Within HSE06, Bi_Se (site 2 of 3) in monoclinic PSe3Sn (space group P21/c) (sublattice concentration 1/24) is found to have a calculated largest energy gap near the Fermi level of 1.294 eV and a calculated energy gap between occupied and unoccupied states of 0.000 eV. In the lab, undoped PSe3Sn (P21/c) shows a band gap of 1.73 eV (single crystal). Within r2SCAN, the (100) surface of tetragonal Cl5Fr2OTa (space group I4mm) (d_slab = 3.5 Å) is found to have a conduction band minimum below the vacuum level of 3.44 eV. Cu_i^{0} in trigonal CuF6MgNa (space group P312) (27-atom supercell) was studied in PBEsol+U+D3(BJ) (remark: doubtful), where its cell spin magnetic moment equals 1 μ_B and its maximum spin magnetic moment on a single atom equals 1.013 μ_B. triclinic AgAu3Cd2O8 (space group P-1) was studied in HSE06, where its crystal density equals 9.814 g cm⁻³, its mean NN distance equals 2.045 Å, its a equals 5.938 Å, its lattice constant b equals 5.949 Å, its unit cell dimension c equals 6.540 Å and its mean interatomic distance between silver and its 4 nearest neighbouring atoms equals 1.997 Å. monoclinic MoTa2W4 (space group Cm) was studied in EAM (force field) (remark: without LO-TO splitting), where its highest-frequency Γ mode without LO–TO splitting equals 231 cm^-1. Vac_Al^{0} (site 3 of 5) in rhombohedral Al5As4Ga3P4 (space group R3m) (48-atom supercell) was studied in r2SCAN (remark: doubtful: the moment doesn't fit the electron count, so bands are partly filled on this k-mesh), where its cell spin magnetic moment equals 2.875 μ_B and its maximum spin magnetic moment on a single atom equals 0.395 μ_B. The (311) surface of Cu3Au-type MnNi3 (d_slab = 6.3 Å) was studied in MEAM (force field), where its surface energy σ equals 1.93 J m-2. Within AM05, Cs_i^{0} in orthorhombic Ag2BiCs4P (space group Amm2) (32-atom cell, chemical potentials of the pure elements) (remark: doubtful: it includes the strain energy of another functional's geometry) is found to have a formation enthalpy of 1.81 eV. Within vdW-DF, Ag substituting for Ti (site 1 of 3) in Ti3TaAl8 (space group Amm2) (1 in 9) is found to have a mean density of states in a window of roughly ±0.4 eV centred on EF of 0.430 states/eV per atom. N_O (site 2 of 2) in orthorhombic ClH2LuO2 (space group Pnma) (x_N = 12.5%) was studied in r²SCAN+D3(BJ), where its cell spin magnetic moment equals 1 μ_B. Ca6ZnGa (space group I4/mmm) was studied in PBEsol (remark: doubtful: it relaxed to a cell whose proportions differ from the given one's by over 8%), where its mean density of states in a window of roughly ±0.4 eV centred on EF equals 0.852 states/eV per atom. The (010) surface of monoclinic N6RuTi3Zr2 (space group C2/m) (d_slab = 9.2 Å) was studied in PET-OMat-S (machine-learned potential), where its surface energy σ equals 2.19 J m-2. Within EAM (force field), the (110) surface of tetragonal AuPt2 (space group I4/mmm) (d_slab = 4.0 Å) is found to have a surface energy σ of 1.06 J m-2. Within r2SCAN, Sc6GeS5 (space group C2/m) is found to have an a of 6.446 Å, a lattice constant b of 11.18 Å, a unit cell dimension c of 6.453 Å, a crystal density of 3.808 g cm⁻³, a mean NN distance of 2.629 Å and a β (conventional cell) of 109.4 degrees. Within LDA, hexagonal In6LaY2 (space group P6/mmm) is found to have a calculated band gap of 0.00 eV. MgRh2Zn2 (space group P4/mbm) was studied in r2SCAN, where its mean density of states in a window of roughly ±0.2 eV centred on EF equals 0.316 states/eV per atom.